rSCAN gives a sheet of tantalum disulphide (TaS2) a WF of 6.14 eV.

BEEF-vdW gives Ni12Co3Mn (P4/mmm) (remark: doubtful: it includes the strain energy of another functional's geometry) an E_f of 0.00 eV per atom.